crystal, symmetry, case, functional, result
CuMgInTe3, Cm, -, r²SCAN+rVV10 and r²SCAN, most intense Raman peak 140 1/cm; strongest Raman peak area as % of total spectral area 34; scattering efficiency per unit path length and solid angle of the strongest Raman peak 6500 ×10⁻⁹ per cm per sr; combined scattering efficiency of all Raman-active modes 19000 ×10⁻⁹ per cm per sr; orientationally averaged clamped-ion permittivity 8.46
NbS2Br2, P-1, at 600 K, r²SCAN+rVV10, "κ-weighted median phonon group velocity for transport along the least conductive direction 1.2 km s⁻¹; median τph (heat carriers, lowest-κ direction) 16 ps"
Tl3PO4, P63, -, HSE06 hybrid DFT, high-frequency dielectric constant 4.11; index of refraction 2.03; birefringence Δn 0.056; R (below Eg) 0.115; electronic part of the polarisability (αel) 19.5 Å³ per formula unit
InGa2AlO6, C2/c, -, HSE06 hybrid DFT, high-frequency dielectric constant 3.50; index of refraction 1.87; birefringence Δn 0.048; R (below Eg) 0.092; electronic part of the polarisability (αel) 11.9 Å³ per formula unit